Simulation summary

- a-InGaZnO4 cooled at a rate of 3 × 10¹² K/s, In atom (neighbours O at 2.05, 2.13, 2.14, 2.17 and 2.41 Å; nearest metal Ga at 3.05 Å; 3.35 Å from the defect) at interstitial H (charge 0; as H on metal; nearest metals Zn at 1.8 Å, Ga at 2.7 Å, Zn at 2.8 Å, Ga at 3.1 Å and Ga at 3.2 Å): HSE06 on r2SCAN geometries (remark: a learned potential made the glass; this method's Ga and In couplings were 30 to 70% too small in two measured radicals; the isotropic part lacks core polarization; this form is never the stable one in HSE06) isotropic ¹¹⁵In hyperfine coupling -16.3 MHz, principal ¹¹⁵In hyperfine value (smallest in size) -15.9 MHz, principal ¹¹⁵In hyperfine value (middle in size) -16.3 MHz, principal ¹¹⁵In hyperfine value (largest in size) -16.7 MHz